DFT results

Crystal	Space group	System	Theory	Remark	Result	measured
InSmO3	Pnma, #62	-	DFT (r2SCAN)	-	volumetric mass density 7.78 g/cm^3; decomposition energy (negative if stable) 15 meV atom⁻¹	-
Ta12C11Sb	P-3m1, #164	-	DFT (r2SCAN)	-	shear modulus μ 163 GPa; modulus of elasticity 413 GPa	-
ZnFe2Se4O16	P-1, #2	-	r2SCAN+U	-	formation energy from the elements -1.0 eV per atom	-
Zn21S20	Cm, #8	-	DFT (r2SCAN)	-	magnetic moment per atom 0.0 μ_B/atom	-
CaCdInOHS3	P3m1, #156	-	HSE06+D3	-	magnetic moment per atom 0.0 μ_B/atom	-
Ca3Cu12BeO16	Fmm2	-	hybrid DFT (HSE06)	-	volume 11 Å^3/atom	-
Cs5Ge3	P1, #1	(110) surface	DFT (r2SCAN)	-	surface energy 0.1 J m-2	-
Al2Bi2Sr3O3	P6_3, #173	-	r2SCANh	-	volume 25 Å^3/atom	-
Ga2Be3Si6O18	C222, #21	-	DFT (r2SCAN)	-	volume 13 Å^3/atom	-
AlRu2GeSi	P4/mmm, #123	(001) surface, slab: large	DFT (r2SCAN)	-	r2SCAN-calculated adsorption energy E_ads for CO -0.54 eV	-
LiSrYbAlSbSe2	R-3m	-	DFT (r2SCAN)	-	volume 26 Å^3/atom	-
H12O3Cd3Cl4I6F2	Cm, #8	-	DFT (r2SCAN)	-	formation energy from the elements -0.9 eV per atom	-
PbTh2O5	P4/nmm	-	hybrid DFT (HSE06)	-	volume 16 Å^3/atom	-
SnLiN	P6_3mc, #186	-	the RPA on parting layers (on PBEsol's orbitals, with r2SCAN+rVV10's spacing and relaxation)	-	RPA exfoliation energy 60.8 meV Å⁻²	-
BiGeTe3	Cmc2_1, #36	-	r2SCAN+rVV10	-	energy barrier for interlayer sliding 1.59 meV Å⁻²; interlayer slip barrier (harder-to-shear interface if there are two) 1.59 meV Å⁻²	-
TlLaTiO4	P4/nmm	-	r2SCAN+rVV10	-	magnetic moment per atom 0.0 μ_B/atom	-
IrNi3La4	Imm2, #44	-	DFT (r2SCAN)	-	magnetic moment per atom 0.0 μ_B/atom	-
In3YN4	I-42m, #121	-	HSE06+D3	-	calculated minimum direct band gap 2.02 eV; bandgap calculated with spin–orbit coupling (SOC) 1.88 eV; volumetric mass density 6.47 g/cm^3; decomposition energy (negative if stable) 127 meV atom⁻¹	-
Ti2AgC	R-3m	-	DFT (r2SCAN)	the magnetic order is undecided	magnetic moment per atom 0.1 μ_B/atom	-
B2SO6	I-42m, #121	(110) surface	r2SCAN+rVV10	-	surface energy 0.2 J m-2	-
beta-indium(II) selenide	-	-	rev-vdW-DF2	-	volumetric mass density 5.43 g/cm^3; decomposition energy (negative if stable) -20 meV atom⁻¹	density = 5.55 g/cm³ (hexagonal)
Nd2Se2S	Pnma, #62	-	hybrid DFT (HSE06)	4f levels left out	calculated minimum direct band gap 1.07 eV; bandgap calculated with spin–orbit coupling (SOC) 1.02 eV	-
Ir4Hg4O13	F-43m, #216	-	DFT (r2SCAN)	-	volume 13 Å^3/atom	-
Ta4S	P4/nmm, #129	-	r2SCAN+D4	-	E_exf 31.5 meV Å⁻²; exfoliation energy E_exf (dispersion term omitted) 12.8 meV Å⁻²	-